Calculated properties

When cubic C<sub>12</sub>O<sub>12</sub>Ru<sub>4</sub>S<sub>4</sub> (space group I-43m, cubic) is calculated with optB88-vdW (remark: doubtful), the harmonic average of the effective mass of holes over crystal directions is 6.374 m_e.

When rhombohedral CB<sub>4</sub>Cl<sub>6</sub>O (space group R3m, rhombohedral) (+3% shear strain between [0001] and [11-20]) is calculated with rev-vdW-DF2 (remark: doubtful: the result may have an error that comes from the set-up or the analysis), the harmonic average of the effective mass of holes over crystal directions is 5.251 m_e.

When monoclinic AgAlSe<sub>2</sub>O<sub>8</sub> (space group C2/m, monoclinic) is calculated with HLE17 (remark: doubtful), the harmonic average of the effective mass of holes over crystal directions is 4.486 m_e.

We ran DFT-r2SCAN on cubic Na<sub>3</sub>VTe<sub>4</sub> (space group P-43m, cubic) (on the lattice of Ag3VTe4) and found that its harmonic average of the effective mass of holes over crystal directions is 1.172 m_e.